| crystal | space group | system | theory | remark | result |
|---|---|---|---|---|---|
| CaPtGe₂ | No. 71 | relaxed using the r2SCAN functional, a the shortest axis and c the longest | r2SCAN+SOC | - | average Fermi velocity 5.88 ×10⁵ m/s |
| Si0.5Ge0.5(100), with OH on each dimer's Si and H on its Ge, on alternate sides of the row | - | band of the Ge-H stretch of GeH bonded to two Ge and Si (mixed with the Ge-H stretch of GeH bonded to Ge and two Si; one mode per cell), 1.2 nm² cell | rev-vdW-DF2 | one random arrangement of the alloy | average bond length for the stretching mode 1.557 Å |
| zinc blende GaN with Yb on 8.33% of the cation sites | - | stress-free, one quasi-random Ga44Yb4N48 cell | r2SCAN+rVV10 | not checked against measurements | cell parameter a 4.543 Å |
| 4H-silicon carbide | No. 186 | Mg substituting for Si next to As substituting for Si, 4H polytype, charge +1, Cs symmetry, local vibrational mode: the 2nd highest of 4, mostly of atoms other than the defect's Mg, in a phonon gap | r2SCAN | its lab check passed, but had no case like this | ²⁴Mg → ²⁶Mg isotope shift of the harmonic frequency (defect Mg atom substituted) -1.2 cm-1; Δν_harm (¹²C→¹³C, one C at 2.09 Å from defect Mg) -13.8 cm-1 |
| ZnInGaO4 | R3m | Ta on In's site, ordered model, charge +2, no free-carrier scattering, 1e20 defects/cm³ | r2SCAN + T-matrix and Boltzmann transport | this method missed its lab check on dopants that give free carriers; the defect's scattering is probably a little low; the real, disordered material conducts heat much less well | avg. phonon-defect relaxation rate 1/τ_def (f = 0.5 THz) 0.021 ns⁻¹; avg. phonon-defect relaxation rate 1/τ_def (f = 1 THz) 0.32 ns⁻¹; avg. phonon-defect relaxation rate 1/τ_def (f = 1.5 THz) 2.9 ns⁻¹; avg. phonon-defect relaxation rate 1/τ_def (f = 2 THz) 33 ns⁻¹; avg. phonon-defect relaxation rate 1/τ_def (f = 3 THz) 74 ns⁻¹; avg. phonon-defect relaxation rate 1/τ_def (f = 4 THz) 74 ns⁻¹ |
| the reaction CH2CH(C)O* → CHCH(C)O* + H* on Mo(111) | - | - | r2SCAN+rVV10//rev-vdW-DF2 | not checked against measurements | ΔrE for separately adsorbed species -0.41 eV |
| MoF₅* decomposition to MoF₄* + F* over Mo/N-terminated β-Mo₂N(001) | - | - | harmonic transition-state theory on r2SCAN+rVV10//rev-vdW-DF2 | the same calculation in rev-vdW-DF2 missed its lab check on barriers; may include the slab's own magnetism; it probably has a faster way to split | log10 k_fwd (s⁻¹) at 200 °C 2.5; log10 k_fwd (s⁻¹) at 300 °C 4.4; log10 k_fwd (s⁻¹) at 400 °C 5.7; common logarithm of the rate constant of the back reaction in s⁻¹ per site, at 300 °C and unit coverages 1.1; log₁₀ of the surface reaction probability per collision from the gas phase at 300 °C 0.0 |
| the aqueous cleavage of the Si-O bond of Si(OH)3-OTi(OH)3 (a cluster model of a silicate of Ti) by water (helped by H3PO4) | - | 3 further explicit waters, etchant at 1 mol/L, associative path | r2SCAN-D4/SMD//B3LYP-D4 | this method missed its lab check; the metal has fewer neighbors than in many solids, so may react far more easily than its film; the metal may hold too few waters; forms with a further bridge, which can be much lower, were left out | Gibbs free energy of activation ΔG‡ at 25 °C for the greatest climb from the reactants or any previously reached minimum 69.3 kJ mol⁻¹; log10 of the per-bond transition state theory rate in s⁻¹ at 25 °C in 1 M etchant 0.6 |
| bare MgO(100) surface | - | surface Mg atom (bonded to 5 O, and to Cl of the adsorbate; 0.1 Å above the adsorbate-free surface's top heavy atom) beside intact adsorbed MoO2Cl2, at a coverage of 0.71/nm² | r2SCAN ΔSCF on r2SCAN+rVV10 geometries | its lab check passed, but had no case like this; its calibration, in a metal, may not carry over; a bond of the surface opens | Mg 2p3/2 BE (vs. E_vac of the adsorbate-free surface, one-point calibration to experiment) 53.83 eV |
| amorphous SiO2 with 4.1 OH per nm² | - | reaction O-H* + AlMe2(OiPr) → O-AlMe(OiPr)* + CH4 (first ligand exchange), 1.45 nm² cell | transition-state theory on r2SCAN+rVV10 | this method missed its lab check on barriers; one patch of a glass that a learned potential made; the reference surface relaxed to a lower form | log k (base 10, s⁻¹) referenced to the adsorbed state, T = 100 °C 4.4; log k (base 10, s⁻¹) referenced to the adsorbed state, T = 200 °C 6.1; log k (base 10, s⁻¹) referenced to the adsorbed state, T = 300 °C 7.2; log k (base 10, s⁻¹) referenced to the adsorbed state, T = 400 °C 8.0 |
| amorphous In-Ga-Zn oxide (In:Ga:Zn = 1:1:2) | - | Zn atom (bonded to 5 O; to 4 O without the defect; 1.87 Å from the defect) at an O vacancy (charge +2; the missing O was bonded to 2 Ga and 1 Zn; nearest metals Zn at 1.9 Å, Ga at 2.2 Å, Zn at 2.5 Å, Zn at 2.6 Å and Ga at 2.9 Å) | HSE06 on r2SCAN geometries | such values missed their lab check; a learned potential made the glass; includes a lasting rearrangement of the glass | ⁶⁷Zn NMR quadrupolar coupling parameter C_Q 16.8 MHz |
| free-standing ZrO₂ slab (parent phase: tetragonal P42/nmc, orientation: (110), cation layers: 6) | - | top and bottom surfaces each with 2 NH₃ added per 26 Å², Miller indices of the 3.6 × 3.6 × 5.2 Å cell | r2SCAN+rVV10 | not checked against measurements; it may have no barrier to the lower form; only metastable | longitudinal surface stress along the 5.08 Å edge of the surface cell (negative if compressive) -1.79 N/m; surface stress perpendicular to the 5.08 Å cell edge (tensile positive) -2.28 N/m; magnitude of the surface stress fxy (x along the 5.08 Å cell edge) 0.01 N/m |